| crystal | symmetry | case | theory | remark | luminescence band width at 0 K for capture of a hole by the defect with charge +1 [eV] |
|---|---|---|---|---|---|
| 3C-SiC | F-43m | Cl on C's site, net spin 1 μB at charge +2 and 0 μB at charge +1 | r2SCAN | such values missed their lab check | 0.26 |